DFT results

compound & symmetry & system & theory & remark & result \\
\hline
substitutional Sn at a site 4.2 Å below the Ru(0001) surface & - & - & BEEF-vdW on rescaled rev-vdW-DF2 geometries & the same calculation in rev-vdW-DF2 missed its lab check on pure metals & energy change on replacing one ruthenium atom with tin (source: solid α-tin, sink: solid ruthenium) 0.71 eV \\
reaction Mo(acac)* + O* → Mo(CH3C(O)CHC(CH2)O)* + OH* on Mo(321) & - & acac: acetylacetonate & r²SCAN+rVV10//rev-vdW-DF2 & the same calculation in rev-vdW-DF2 missed its lab check; the barrier may be too low, as DFT didn't follow the whole path & activation energy Ea (reference: reactants adsorbed separately) 1.25 eV \\
non-crystalline In–Ga–Zn oxide with [In]:[Ga]:[Zn] = 2:1:2 & - & O atom (bonded to 2 In and 2 Zn at 1.98 to 2.12 Å), defect-free, melt-quenched sample 2 & r²SCAN with semicore states & such values missed their lab check; a learned potential made the glass & ¹⁷O quadrupole coupling C_Q (eQV_zz/h) 3.13 MHz \\
molybdenum disilicide & I4/mmm & interstitial Al (Al_i) diffusion & optB86b-vdW on r²SCAN geometries & not checked against measurements & migration energy in the (001) plane 0.88 eV; upper bound on the migration barrier for three-dimensional diffusion 3.17 eV \\
non-crystalline In–Ga–Zn oxide with [In]:[Ga]:[Zn] = 1:2:1 & - & O atom (bonded to 2 Ga and 1 Zn; 3.08 Å from the defect) at interstitial H (charge -1; as H on metal; nearest metals Ga at 1.6 Å, Ga at 2.4 Å, Ga at 2.7 Å, Ga at 2.8 Å and Zn at 3.4 Å) & HSE06 on r²SCAN geometries & such values missed their lab check; a learned potential made the glass; usually not the lowest form at this charge & ¹⁷O quadrupole coupling C_Q (eQV_zz/h) 5.72 MHz \\
N dangling bond (backed by three Ga) near the interface of Si3N4 on the polar faces of GaN & - & 1.0 Å into the GaN from interface 2, the N face, (000-1), of GaN against Si3N4, total charge +1, reaction: N-H + H on an anion → bare N + H2 & HISS & one path at one site in one model; the bonds that change differ from those named; the H2 is bound to the site; a doubtful saddle; no saddle lies above both ends; more than one step, with one saddle converged; the path dips below its start; a lower spin state wasn't relaxed; not checked against measurements & activation energy of the forward reaction 5.05 eV \\
bare W(110) & - & tetrakis(dimethylamido)hafnium adsorbed on a full inhibitor layer of butanoic acid (bound by nPrCOOH → C4H7O* + O* + ½ H2; 4.0 per nm²), less one molecule per cell,, 1.48 nm² cell & transition-state theory on rev-vdW-DF2//r²SCAN+rVV10 & not checked against measurements; with estimated vibrations & Arrhenius activation energy of molecular desorption at 250 °C 0.97 eV; log10 of the molecular desorption rate constant in s⁻¹ at 150 °C 7.5; log10 of the molecular desorption rate constant in s⁻¹ at 250 °C 9.7; log10 of the molecular desorption rate constant in s⁻¹ at 350 °C 11.2 \\
gas-phase reaction VCl3(NH2) → VCl3 + NH2 & - & - & ωB97M-V//PBE0-D3(BJ) & not checked against measurements; unsure, as CCSD(T) disagrees & bond dissociation enthalpy (BDE) at 298 K 266.7 kJ mol⁻¹; reaction free energy at 298 K and 1 bar 222 kJ mol⁻¹; reaction free energy at 500 K and 1 bar 191 kJ mol⁻¹; reaction free energy at 700 K and 1 bar 162 kJ mol⁻¹ \\
non-crystalline In–Ga–Zn oxide with [In]:[Ga]:[Zn] = 1:1:4 & - & Ga atom (bonded to 4 O; 3.20 Å from the defect) at interstitial H (charge -1; as H on metal; nearest metals Zn at 1.7 Å, In at 1.8 Å, Zn at 2.6 Å, Ga at 3.2 Å and Zn at 3.2 Å) & LAK on r²SCAN geometries & such values missed their lab check; a learned potential made the glass; usually not the lowest form at this charge & ⁷¹Ga quadrupole coupling constant (C_Q) -11.7 MHz \\
indium gallium oxide (amorphous, 1 In per 5 Ga) & - & O atom (bonded to 1 In and 2 Ga at 1.82 to 2.20 Å), defect-free, melt-quenched sample 1 & DFT-r2SCAN & such values missed their lab check; a learned potential made the glass & ¹⁷O quadrupole coupling C_Q (eQV_zz/h) 3.96 MHz; ηQ 0.84 \\
zinc-blende Si0.5Ge0.5 & - & substitutional Zn impurity at the Si site, ordered phase of the alloy, minimum-energy defect configuration at each q & DFT-r2SCAN & not checked against measurements & lowest eigenvalue of the elastic dipole tensor in charge state 0 (positive for lattice expansion) -1.1 eV; intermediate eigenvalue of the elastic dipole tensor in charge state 0 (positive for lattice expansion) -1.1 eV; largest eigenvalue of the defect force-dipole tensor at charge 0 (positive when the defect expands the lattice) 6.4 eV \\
gas-phase dissociative electron attachment e⁻ + SiBr(OMe)3 → Si(OMe)3 + Br⁻ & - & - & B2GP-PLYP-D3(BJ)//ωB97X-D3(BJ) & not checked against measurements & minimum energy thermochemically required for the reaction at 0 K 1.15 eV \\
an adlayer of Al(CH3) on Al-terminated RuAl(100) & - & 1.07 nm² cell & RPBE//rev-vdW-DF2 & not checked against measurements & mean energy of formation per adsorbate from Al(s), CH4(g) and H2(g) at 0.9 per nm² 1.39 eV; mean energy of formation per adsorbate from Al(s), CH4(g) and H2(g) at 4.7 per nm² 0.54 eV; mean energy of formation per adsorbate from Al(s), CH4(g) and H2(g) at 6.5 per nm² 0.58 eV; mean energy of formation per adsorbate from Al(s), CH4(g) and H2(g) at 8.4 per nm² 0.79 eV; mean energy of formation per adsorbate from Al(s), CH4(g) and H2(g) at 9.3 per nm² 0.93 eV \\
bare Si(100), with buckled dimers (p(2×2)) & - & C atom (in C6H7; bonded to H and 2 C; one of 4 alike) of reacted Pt(MeCp)Me3 (split into C8H13Pt (on Si) and CH3 (on Si)), coverage 0.85 per nm² & r²SCAN+rVV10 & other products may be lower & C-H bond distance 1.08 Å; shortest C–C bond length 1.36 Å; d_max(C–C) 1.48 Å; height above the topmost non-hydrogen atom of the adsorbate-free surface 2.1 Å \\
non-crystalline In–Ga–Zn oxide with [In]:[Ga]:[Zn] = 1:4:1 & - & O atom (bonded to 3 Ga; 2.68 Å from the defect) at interstitial H (charge -1; as H on metal; nearest metals Ga at 1.6 Å, Ga at 1.7 Å, Ga at 2.9 Å, Ga at 3.1 Å and Ga at 3.2 Å) & DFT-r2SCAN & such values missed their lab check; a learned potential made the glass; usually not the lowest form at this charge & ¹⁷O quadrupole coupling C_Q (eQV_zz/h) 4.89 MHz; ηQ 0.10 \\
gallium zinc oxide (amorphous, 2 Ga per 1 Zn) & - & Ga atom (bonded to 4 O; 3.69 Å from the defect) at an O vacancy holding one H (charge +1; as H on metal; the missing O was bonded to 3 Ga; nearest metals Ga at 1.8 Å, Ga at 2.0 Å, Ga at 2.3 Å, Zn at 3.2 Å and Ga at 3.3 Å) & LAK on r²SCAN geometries & such values missed their lab check; a learned potential made the glass; the sign means little, as η is near 1 & ⁷¹Ga quadrupole coupling constant (C_Q) -10.5 MHz \\
monoclinic hafnium oxide & P2_1/c & substitutional Cr impurity at the Hf site, charge-state-specific ground-state geometry & DFT-HSE06 & the supercell may bias an open shell's anisotropy; not checked against measurements & biaxial strain coefficient of the formation energy ((001) plane, tensile strain positive) in charge state -2, Fermi energy at the valence-band maximum -163 meV/%; strain derivative of the defect formation energy under uniaxial tension along [100], charge state -2, Fermi level at the VBM -85 meV/% \\
D011 nickel trialuminide & - & - & optB88-vdW//rev-vdW-DF2 & not checked against measurements & ΔfG at T = 200 °C within the harmonic approximation -0.417 eV atom⁻¹; ΔfG at T = 300 °C within the harmonic approximation -0.414 eV atom⁻¹; ΔfG at T = 400 °C within the harmonic approximation -0.411 eV atom⁻¹ \\
capture of a free electron by vapor-phase SnCl2(OH)2 with dissociation to SnCl2(OH)⁻ + OH & - & - & ωB97M-V//ωB97X-D3(BJ) & not checked against measurements & minimum energy thermochemically required for the reaction at 0 K -0.18 eV \\
the aqueous cleavage of the Si-N bond of SiH3-NHSiH3 (a cluster model of hydrogen-rich nitride or polysilazane) by acid hydrolysis with H3O⁺ & - & 3 further explicit waters, etchant at 1 mol/L, an alternative to the lowest path found, associative path & r²SCAN-D4/SMD//B3LYP-D4 & this method missed its lab check; rough, as a constrained structure stands in for a saddle; ωB97M-V's Si-N barriers are far below those from measured etch rates & Gibbs free energy barrier at 25 °C (largest rise from the reactants or any preceding minimum) 42.2 kJ mol⁻¹ \\
CpH adsorbed on bare NiSi(010), in the setting Pnma, whose b is the shortest axis & - & 0.89 intact molecules per nm² & vdW-DF2 & the thin slab distorts; the surface is metastable, as it has a lower form & min. d(C–Si), adsorbate C to surface Si 1.96 Å \\
(101) surface of α-cristobalite SiO2 with a single-silanol density of 4.9 nm⁻² & - & etch step (*O)3Si(NH2) + H2O(g) → (*O)2Si(NH2)(OH) + *OH (H2O breaking the Si-O back bond), cell area 1.63 nm² & rev-vdW-DF2//r²SCAN+rVV10 & not checked against measurements & E_ads = E(surface + reactant) − E(surface) − E(reactant) -0.53 eV; energy of reaction (infinitely separated reactants to product) 0.61 eV; energy of reaction from isolated reactants to product at the most favorable site sampled -0.09 eV \\
amorphous In-Zn oxide (In:Zn = 1:1) & - & O atom (bonded to 2 In and 2 Zn; 3.30 Å from the defect) at an O vacancy holding two H (charge +2; as one H on metal and a hydroxyl; the missing O was bonded to 3 In and 1 Zn; nearest metals Zn at 1.9 Å, In at 2.2 Å, In at 2.2 Å, In at 2.7 Å and Zn at 3.3 Å) & DFT-r2SCAN & not checked against measurements; a learned potential made the glass; the structure isn't a minimum in HSE06; without the cell's charged background, about 0.2 eV higher per unit of positive charge; with the core hole its sign may differ & initial-state chemical shift of the O 1s binding energy from its mean in the defect-free film 0.17 eV; initial-state O 1s core-level binding energy shift relative to the same atom in the defect-free structure 0.07 eV \\
CuAu-I Ga0.5Al0.5As & - & substitutional Te impurity at the As site, atomically ordered alloy, growth limit most favourable to defect formation, tellurium and arsenic chemical potentials of -0.34 and -0.36 eV, respectively, measured from the elements & r²SCAN with HSE06 band edges + a hydrogenic model with r²SCAN's band mass & not converged with the cell's size; not checked against measurements & energy of formation for net charge 0 with the electron chemical potential at the VBM 1.40 eV \\
cleavage of the Si–O bond by HF in water for the Si(OSiH3)F2-OSiH3 cluster model of SiO2 & - & 1 further explicit water, etchant at 1 mol/L, associative path & ωB97M-V/C-PCM//B3LYP-D4 & this method missed its lab check; in ωB97M-V/SMD it lies below a neighboring minimum, so is no barrier from that side & ΔG‡(TS1) vs. separated reactants (Si–F formation + H transfer, 25 °C) 61.9 kJ mol⁻¹ \\
isolated neutral He–Hf diatomic system & - & for the lowest-energy unrestricted determinant found & scalar-relativistic r²SCAN & - & ⟨S²⟩ at 0.1 Å 12; ⟨S²⟩ at 0.125 Å 12; ⟨S²⟩ at 0.15 Å 12; ⟨S²⟩ at 0.2 Å 12; ⟨S²⟩ at 0.25 Å 6.01; ⟨S²⟩ at 0.3 Å 6.01 \\
bare (100)-oriented TiN surface & - & ordered monolayer of the carboxylic acid C13H10O2 (R-COOH → RCOO* + ½ H2, R = biphenyl-4-yl), molecular coverage 3.74 nm⁻², 1 per periodic cell & optB88-vdW on rev-vdW-DF2 geometries & not checked against measurements & monolayer formation energy per molecule from the uncoated substrate and the vapor (negative values favorable) -3.27 eV \\
the gas-phase dissociative ionization e⁻ + PtOF → PtF⁺ + O + 2 e⁻ & - & - & PBE0-D3(BJ)//ωB97X-D3(BJ) & not checked against measurements; a ground state's spin is unsure & minimum energy thermochemically required for the reaction at 0 K 14.24 eV \\
amorphous In-Ga-Zn oxide (In:Ga:Zn = 3:1:2) & - & O atom (bonded to 4 In at 2.10 to 2.30 Å), defect-free, quenched sample 2 & HSE06 on r²SCAN geometries & such values missed their lab check; a learned potential made the glass & ¹⁷O quadrupole coupling C_Q (eQV_zz/h) 1.51 MHz \\
the aqueous equilibrium [Y(H2O)8]³⁺ ⇌ [Y(OH)(H2O)7]²⁺ + H⁺ & - & - & LC-ωPBE-D3(BJ)/SMD//B3LYP-D4 with no outer waters and a literature proton hydration energy & the same calculation in ωB97M-V/SMD missed its lab check; the method's mean absolute error on like measurements is 4.1 log units & pKa (25 °C) 9.9 \\
saddle point for the gas-phase Al(CH3)3 + HI → Al(CH3)2I + CH4 protonolysis reaction & - & singlet pathway & ωB97X-D3(BJ) & - & interatomic distance R(H-C) of the incipient bond 1.75 Å; BO_Mayer(H–C) of the forming bond 0.16 \\
gaseous AsMe⁻ & - & doublet, anion of: methylarsenic & ωB97X-D3(BJ) & - & arsenic–carbon distance 2.014 Å \\